Calculated properties

We ran TPSS on ordered YSb<sub>2</sub>O<sub>4</sub>Br<sub>0.5</sub>Cl<sub>0.5</sub> (I4/mmm, tetragonal) and found that its energy of formation is -2.1 eV per atom. We ran HISS on the CdS (1 0 1) surface (P4<sub>2</sub>/mnm, tetragonal) (d<sub>slab</sub> = 10.7 Å) (remark: doubtful: it includes the strain energy of another functional's geometry) and found that its surface energy is 0.5 J/m². When ordered HfVSi<sub>0.75</sub>Ge<sub>0.25</sub> (Amm2, orthorhombic) is calculated with MACE-MPA-0 (machine-learned potential), the energy of formation is -0.7 eV per atom. When the K<sub>2</sub>CaBr<sub>4</sub> (1 0 0) surface (C2/m, monoclinic) (d<sub>slab</sub> = 6.1 Å) is calculated with PBEsol, the calculated smallest direct gap is 4.272 eV.